| Formula | Space group | lab value | Theory | c lattice constant [Å] |
|---|---|---|---|---|
| Os (osmium) | P63/mmc, No. 194 | a = 2.73, c = 4.32 Å (hexagonal) | DFT (r2SCAN) | 4.316 |